First-principles data

[HSE06 hybrid DFT] F on O's site in amorphous InGaZnO4 of low density (5.24 g/cm³), at an O site originally bonded to Ga at 1.82 Å, Ga at 1.89 Å, Zn at 2.03 Å (remark: a learned potential made the glass; not checked against measurements; one site in one model; includes a lasting rearrangement of the glass): transition level ε(+/-) measured down from the CBM = -0.47 eV